Calculated properties

We ran r2SCAN on CaCuSb (P63/mmc, hexagonal) and found that its Vzz at the Ca nucleus is -0.15 ×10²¹ V/m², its Ca-site field-gradient asymmetry parameter is 0.00, its Ca NQCC (absolute value) is 0.149 MHz, its highest ν_NQR(Ca) is 0.032 MHz, its Vzz at the Cu nucleus is 7.25 ×10²¹ V/m² and its Cu-site field-gradient asymmetry parameter is 0.00. When Rb2Pb(OH)6 (R-3, rhombohedral) is calculated with r2SCAN, the Vzz at the O nucleus is -11.2 ×10²¹ V/m², the O-site field-gradient asymmetry parameter is 0.86, the O NQCC (absolute value) is 6.96 MHz, the highest ν_NQR(O) is 1.88 MHz, the Vzz at the H nucleus is 3.70 ×10²¹ V/m² and the H-site field-gradient asymmetry parameter is 0.05.